Simulation summary

Calculations on a Zr atom (bonded to H, 3 N and C, and to 2 Ru of the surface) of intact adsorbed ZrCp(NMe2)3 on clean (0001) surface of ruthenium (adsorbed at an areal density of 0.99/nm²) with r2SCAN on r2SCAN+rVV10 geometries (remark: partly dissociated, with a bond stretched by over 18%) yield a ground-state q_Bader(Zr) of 2.11 e, a final-state Bader charge of Zr, including the core-hole charge of 1.84 e and an increase in the adsorbate's Bader electron population with the core hole (an overestimate of the charge transfer) of 1.06.
Calculations on nitrogen vacancy near the interface of (0001)-oriented GaN with Al2O3 (3.5 Å into the GaN from interface 2, the N face, (000-1), of GaN against Al2O3, total charge +2, reaction: H in the N vacancy → the vacancy + H on a nearby anion) with DFT (r2SCAN) (remark: one path at one site in one model; only H's modes are counted; not checked against measurements) yield a zero-point energy contribution to the forward reaction barrier for hydrogen (¹H) of 0.004 eV, a ΔZPE of the forward barrier for D of 0.003 eV, a zero-point energy correction to the reverse barrier for hydrogen of -0.160 eV, a ΔZPE of the reverse barrier with deuterium of -0.113 eV, a ZPE correction to ΔE_rxn with ordinary hydrogen (protium) of 0.165 eV and a ΔZPE of reaction for D of 0.116 eV.
Calculations on gaseous PH (name: phosphorus monohydride) with binary-encounter-Bethe (BEB) theory on G0W0 levels//ωB97X-D3(BJ) (remark: not checked against measurements) yield an incident electron energy at maximum ionization cross section of 56 eV.
With rev-vdW-DF2, we obtain for SiH2I2* → SiHI2* + H* on I-precovered Ni/Si-terminated NiSi(111) (5.2 I/nm²) (1.16 nm² surface supercell) (remark: the layer rearranges into a higher form than its reference, and a lower one may exist) a length of the breaking Si-H bond in the transition state of 1.72 Å, an imaginary frequency of the transition state (magnitude, rigid slab) of 93 cm^-1, a net Bader charge of the adsorbate at the transition state of -0.08 e and a change in forward activation energy on including zero-point energy of -0.07 eV.
Calculations on the recoil ejection of WH from the surface of initially clean W(110) surface with H at a coverage of 10.6 × 10¹⁴ cm⁻² (whole WH group kicked away from the surface along its normal, ligands shared with neighbours included, 10 W-W, 2 W-H and 2 H-W surface bonds, W 1.06 Å below the topmost atom, 0.85 nm² slab cell at 0 K) with RPBE on r2SCAN geometries (remark: the same calculation in r2SCAN missed its lab check on differences between elements' cohesive energies) yield an unrelaxed removal energy of neutral WH (all atoms fixed) of 9.69 eV.
Calculations on an unsupported 8-cation-layer (101) slab cleaved from ferroelectric o-Hf0.5Zr0.5O2 (Pca21) (spontaneous polarization along c, Hf and Zr on alternating atomic planes, substitutional NH on O sites at 1 per 37 Å² of each surface) with one-shot HSE06 on r2SCAN+rVV10 orbitals and geometries (remark: not checked against measurements; includes the effect of the field from its faces' net charge; the bare film is only metastable; it may have no barrier to the lower form; only metastable) yield a reaction energy ΔE per replacement of O with NH on the pristine film, consuming NH3 and releasing H2O (negative if favourable) of 0.915 eV.
With hybrid DFT (HSE06), we obtain for a pair made of a Ti-on-Si substitution and a Si vacancy defect in 4H-silicon carbide (hexagonal and quasi-cubic Si sites, net spin 2 μB at charge 0 and 3 μB at charge -1, metastable configuration at charge 0) (remark: the same atoms are lower as another defect; may be a broken-symmetry spin state; the spin is unsure; the pair isn't bound at some charges) an offset ΔQ of the potential energy curve minima for charge states 0 and -1 of 0.62 amu^½ Å and a largest atom displacement on changing charge state, 0/-1 of 0.05 Å.
With r2SCAN ΔSCF on HSE06+D3(BJ) geometries, we obtain for a Hf atom (bonded to 5 O at 2.07 to 2.17 Å and 1 Hf at 3.42 Å; 1.9 Å from the defect's centre; 5.0 Å into the amorphous HfO2 from the interface) at an O vacancy (charge 0; 3.2 Å into the amorphous HfO2 from the interface) in a stack of amorphous HfO2 on single-layer WS2 (remark: atoms' shifts narrowly missed their lab check; one small model of the interface; the frozen core made Hf's shifts 21% too large in test molecules) a ΔBE (Hf 4f, same atom, with defect minus without) of -0.46 eV.